Calculated properties

Formula & Space group & Case & Method & Remark & Result \\
\hline
AlB2N3 & Cm, #8 & at a pressure of 12 GPa & rev-vdW-DF2 & - & longest distance from Al to its first shell of neighbours 1.914 Å; change in volume -6.784 % \\
In2AlPAs2 & Cm, #8 & -0.8% uniaxial deformation along [010] & LDA & - & longest distance from Al to its first shell of neighbours 2.451 Å; mean transverse strain 0.224 % \\
Sc4GaAl3N8 & Pm & +2% uniaxial strain along [100] & PBEsol & - & longest distance from Al to its first shell of neighbours 2.214 Å; mean transverse strain -0.406 % \\
CdAl4O7 & C2/c & +1.2% uniaxial strain along [100] & r2SCAN & - & longest distance from Al to its first shell of neighbours 1.804 Å; mean transverse strain -0.374 % \\
Y6InAlN8 & C2/m & +1.5% uniaxial strain along [100] & PBEsol & - & longest distance from Al to its first shell of neighbours 2.259 Å; mean transverse strain -0.307 % \\
InGaAl2O6 & Cm & +1.5% biaxial strain in the (100) plane & PBEsol & - & longest distance from Al to its first shell of neighbours 1.817 Å; strain normal to the (100) plane -1.770 % \\
AlB7P8 & Imm2, #44 & at a pressure of 1.5 GPa & PBE+D3(BJ) & - & longest distance from Al to its first shell of neighbours 2.063 Å; change in volume -4.463 % \\
CoCuAl5 & Cm & +1% biaxial strain in the (010) plane & PBEsol & - & longest distance from Al to its first shell of neighbours 3.105 Å; strain normal to the (010) plane -0.998 % \\
MoAl & Cmmm, #65 & - & r2SCAN & - & longest distance from Al to its first shell of neighbours 3.279 Å \\
ordered AlP0.25As0.75 & Pmm2, #25 & (001) biaxial strain, ε = +2.25% & r2SCAN & - & longest distance from Al to its first shell of neighbours 2.485 Å; strain normal to the (001) plane -2.215 % \\
In2AlP2As & Cm, #8 & -1% uniaxial deformation along [010] & PBEsol & - & longest distance from Al to its first shell of neighbours 2.452 Å; mean transverse strain 0.277 % \\
ordered In0.5Ga0.25Al0.25As0.5P0.5 & Pmm2, #25 & - & LDA & - & longest distance from Al to its first shell of neighbours 2.445 Å \\
ordered Al0.75Ga0.25P & Cm, #8 & +2.4% uniaxial deformation along [010] & PBEsol & - & longest distance from Al to its first shell of neighbours 2.382 Å; mean transverse strain -0.618 % \\
Sb2RuAlO6 & C2/m & at 3 GPa & PBEsol & - & longest distance from Al to its first shell of neighbours 1.950 Å; change in volume -2.007 % \\
CdInAlO4 & R3m, #160 & +2% uniaxial deformation along [0001] & PBE & doubtful & longest distance from Al to its first shell of neighbours 1.935 Å \\
AlNbO4 & Imm2, #44 & - & PBE & - & longest distance from Al to its first shell of neighbours 1.952 Å \\